Computed values

| Formula | Case | Method | Remark | Shortest bond length Al-O [Å] | Longest bond length Al-O [Å] | Bond length Al-O (to the adsorbate) [Å] |
|---|---|---|---|---|---|---|
| bare non-crystalline Al2O3 | surface Al atom (bonded to 3 O, and to O of the adsorbate; 0.2 Å below the adsorbate-free surface's top heavy atom) beside adsorbed atomic O, at a coverage of 0.90/nm² | r²SCAN+rVV10 | one small patch, and a learned potential made the glass | 1.68 | 1.80 | 1.74 |